Computed values

- Si_In + H near the interface of amorphous HfO2 on amorphous In2O3, 3.1 Å deep in a-In2O3, measured from interface 1: TASK (remark: one site in one model; the glass itself may hold the carrier; includes a wider rearrangement of the stack; the same calculation in HSE06 missed its lab check) ε(+4/+2) − E_VBM, a-In2O3 0.65 eV